DFT results

Within DFT (PBEsol), CsRbHg4As2 (space group Pmm2, #25) is found to have a mass density of 7.593 g/cm³, a mean nearest-neighbor separation of 3.019 angstrom, a lattice parameter along the a axis of 4.400 angstrom, a lattice constant b of 7.852 angstrom, a length of lattice vector c of 7.411 angstrom and an average Hg-site bond length (6 nearest neighbors) of 3.064 angstrom.
MgCu2SiS2TeSe (space group Cm, #8) (Cm order with 50% unlike pairs) was studied in DFT (r2SCAN), where its mass density equals 4.274 g/cm³, its mean nearest-neighbor separation equals 2.306 angstrom, its lattice parameter along the a axis equals 11.18 angstrom, its lattice constant b equals 8.019 angstrom, its length of lattice vector c equals 7.806 angstrom and its lattice parameter β (conventional cell) equals 90.41 °.
Hf2TiVO8 (space group Pmmn) was studied in DFT (r2SCAN), where its mass density equals 7.168 g/cm³, its mean nearest-neighbor separation equals 1.961 angstrom, its lattice parameter along the a axis equals 6.634 angstrom, its lattice constant b equals 6.642 angstrom and its length of lattice vector c equals 6.138 angstrom.
Co2NiPd3 (space group P3m1, #156) was studied in DFT (PBEsol), where its mass density equals 10.78 g/cm³, its mean nearest-neighbor separation equals 2.524 angstrom, its lattice parameter along the a axis equals 2.645 angstrom, its length of lattice vector c equals 12.60 angstrom and its average Pd-site bond length (12 nearest neighbors) equals 2.656 angstrom.
Within DFT (PBEsol), ErCuGe (space group P6_3/mmc, #194) is found to have a mass density of 9.110 g/cm³, a mean nearest-neighbor separation of 2.618 angstrom, a lattice parameter along the a axis of 4.181 angstrom, a length of lattice vector c of 7.306 angstrom and an average Er-site bond length (14 nearest neighbors) of 3.117 angstrom.
Within hybrid DFT (HSE06), Zn2CrO4 (space group C2/c, #15) is found to have a mass density of 4.067 g/cm³, a mean nearest-neighbor separation of 1.819 angstrom, a lattice parameter along the a axis of 8.607 angstrom, a lattice constant b of 9.147 angstrom, a length of lattice vector c of 5.253 angstrom and a lattice parameter β (conventional cell) of 103.0 °.
WHf4C5 (space group R3m, #160) was studied in DFT (r2SCAN), where its mass density equals 10.58 g/cm³, its mean nearest-neighbor separation equals 2.099 angstrom, its lattice parameter along the a axis equals 3.577 angstrom, its length of lattice vector c equals 40.70 angstrom and its average Hf-site bond length (4 nearest neighbors) equals 2.170 angstrom.
Within rev-vdW-DF2, MnO4 (space group P2/m, #10) (spins alternating (010) planes) is found to have a mass density of 3.780 g/cm³ and a mean nearest-neighbor separation of 1.605 angstrom.
Within DFT (r2SCAN), ZrMoSi (space group I4/mmm) is found to have a mass density of 6.943 g/cm³, a mean nearest-neighbor separation of 2.694 angstrom, a lattice parameter along the a axis of 3.784 angstrom, a length of lattice vector c of 14.38 angstrom and a minimum Mo–neighbor distance d_min of 2.667 angstrom.
Within DFT (r2SCAN), MoIrSi (space group P-62m, #189) is found to have a mass density of 12.31 g/cm³, a mean nearest-neighbor separation of 2.421 angstrom, a lattice parameter along the a axis of 6.197 angstrom, a length of lattice vector c of 3.846 angstrom and an average Mo-site bond length (15 nearest neighbors) of 2.910 angstrom.
Within DFT (r2SCAN), Pb2LiCuS2F2 (space group P-4m2, #115) is found to have a mass density of 7.075 g/cm³, a mean nearest-neighbor separation of 2.460 angstrom, a lattice parameter along the a axis of 3.972 angstrom, a length of lattice vector c of 8.731 angstrom and an average Li-site bond length (8 nearest neighbors) of 2.607 angstrom.
Within DFT (r2SCAN), In2Ge2Te7 (space group Fd-3m, #227) is found to have a mass density of 5.958 g/cm³, a mean nearest-neighbor separation of 2.870 angstrom, a lattice parameter along the a axis of 14.14 angstrom and an average distance from the Te site to the atoms in its nearest-neighbour shell of 2.864 angstrom.
Within DFT (r2SCAN), YTaN2 (space group P3m1, #156) (P3m1 order with 38% unlike pairs) is found to have a mass density of 10.13 g/cm³, a mean nearest-neighbor separation of 2.259 angstrom, a lattice parameter along the a axis of 3.203 angstrom and a length of lattice vector c of 21.97 angstrom.
Within r2SCAN+rVV10, PtSnSe3 (space group P-1, #2) (P-1 order) is found to have a mass density of 7.777 g/cm³, a mean nearest-neighbor separation of 2.528 angstrom, a lattice parameter along the a axis of 6.742 angstrom, a lattice constant b of 7.393 angstrom and a length of lattice vector c of 10.45 angstrom.
Within DFT (r2SCAN), PtRh4 (space group I4/m, #87) is found to have a mass density of 14.37 g/cm³, a mean nearest-neighbor separation of 2.685 angstrom, a lattice parameter along the a axis of 6.053 angstrom, a length of lattice vector c of 3.828 angstrom and an average Pt-site bond length (12 nearest neighbors) of 2.712 angstrom.
Lu2Pb2O7 (space group Fd-3m, #227) was studied in DFT (r2SCAN), where its mass density equals 9.826 g/cm³, its mean nearest-neighbor separation equals 2.192 angstrom, its lattice parameter along the a axis equals 10.58 angstrom and its average Pb-site bond length (6 nearest neighbors) equals 2.154 angstrom.